Simulation summary

Task: estimate the HSE06 + SOC result for the junction between Zn0.625Cd0.375S0.5625Se0.4375 and AlAs1−xPx (x = 0.3125) grown on Ge(110) (remark: this method failed a lab check: barrier for electrons).
Answer: electron barrier from Zn0.625Cd0.375S0.5625Se0.4375 into AlAs0.6875P0.3125 0.379 eV

Task: estimate the r2SCAN+rVV10 result for the Ni(100)/Cu(110) interface, coincidence cell 4.
Answer: ideal work of separation (W_sep) 4.06 J m-2, shortest interfacial contact distance 2.38 Å and contact potential difference 0.509 eV

Task: estimate the r2SCAN with HSE06 band edges result for ZrSi2 on GaAs(001) (remark: this method failed a lab check: a barrier's change between two contacts on one III–V crystal; this method failed a lab check: a barrier's change between two nitrides or other such compounds on Si or Ge).
Answer: electron injection barrier 0.614 eV and hole injection barrier 0.612 eV

Task: estimate the r2SCAN+rVV10 with HSE06 band edges result for a WN(0001)/Sr3V2O8(0001) stack (remark: this method failed a lab check: a barrier's change between two metals on one substrate).
Answer: electron injection barrier 0.498 eV and hole injection barrier 4.73 eV

Task: estimate the r2SCAN+rVV10 result for the cubic C(100)/monoclinic BiVO4(11-1) interface, coincidence cell 3.
Answer: ideal work of separation (W_sep) 1.07 J m-2, shortest interfacial contact distance 1.39 Å and interfacial dipole 1.27 eV

Task: estimate the r2SCAN+rVV10 with HSE06 band edges result for Pm-3m LaAlO3(110) on P-4m2 HgCdTe2(112) [zincblende (110)].
Answer: hole barrier from LaAlO3 into HgCdTe2 -2.68 eV and electron barrier from HgCdTe2 into LaAlO3 1.76 eV

Q: What does r2SCAN+rVV10 give for the Rh(111)/BaAgP(11-20) interface, coincidence cell 2 (remark: this method failed a lab check: work of separation)?
A: The ideal work of separation (W_sep) is 2.66 J m-2.

Q: What does a dielectric-dependent hybrid + SOC give for the junction between K0.5Na0.5Ta0.75Nb0.25O3 and AgTaO3 grown on SrTiO3(001) (remark: this method failed a lab check: barrier for electrons)?
A: The electron barrier from K0.5Na0.5Ta0.75Nb0.25O3 into AgTaO3 is 0.310 eV.